DFT results

r2SCAN+rVV10 gives a neutral Li interstitial in Li2BaMnV2O8 (P-3) (42-atom cell) a net spin moment of the cell of 16 μB and a largest spin moment on one atom of 4.329 μB.